DFT results

formula & space group & system & functional & result \\
\hline
Ti$_{8}$Al$_{4}$CN$_{3}$ & P-3m1, trigonal & - & r2SCAN meta-GGA & near-Fermi-level density of states (DOS, window half-width ≈ 0.4 eV) 0.418 states/eV per atom \\
Ta6MoW4Co & Imm2 & - & r²SCAN+rVV10 & near-Fermi-level density of states (DOS, window half-width ≈ 0.4 eV) 0.598 states/eV per atom \\
Co$_{2}$Ag$_{2}$CuRu & C2/m, monoclinic & - & HSE06 hybrid DFT & near-Fermi-level density of states (DOS, window half-width ≈ 0.4 eV) 0.342 states/eV per atom; near-E$_{F}$ spin polarization -28.22 %; maximum local spin moment 2.268 Bohr magnetons \\
TaSn$_{2}$Pt$_{2}$Se$_{10}$ & P-3m1, trigonal & +0.8% uniaxial strain along [1-100] & rVV10 & near-Fermi-level density of states (DOS, window half-width ≈ 0.4 eV) 0.297 states/eV per atom; E(ε) − E(0) 0.445 meV/atom; uniaxial stress (tension positive) 0.724 GPa \\
Y$_{2}$NiGe$_{3}$ & P6/mmm, hexagonal & +3% biaxial strain in the (11-20) plane, other dimensions held & DFT (PBEsol) & near-Fermi-level density of states (DOS, window half-width ≈ 0.4 eV) 0.408 states/eV per atom; E(ε) − E(0) 21.75 meV/atom; ⟨σ$_{∥}$⟩ (tension positive) 5.814 GPa \\
NbV$_{3}$Se$_{6}$Te$_{2}$ & P3m1, trigonal & on the lattice of NbZr3Se6Te2 & rev-vdW-DF2 & near-Fermi-level density of states (DOS, window half-width ≈ 0.4 eV) 0.676 states/eV per atom; near-E$_{F}$ spin polarization 8.38 %; maximum local spin moment 1.221 Bohr magnetons \\
Zr$_{2}$MnCu & Immm, orthorhombic & - & r2SCAN meta-GGA & near-Fermi-level density of states (DOS, window half-width ≈ 0.4 eV) 0.778 states/eV per atom \\
NbW$_{2}$CoAl$_{2}$ & Pmma, orthorhombic & - & DFT-LDA & near-Fermi-level density of states (DOS, window half-width ≈ 0.4 eV) 0.804 states/eV per atom \\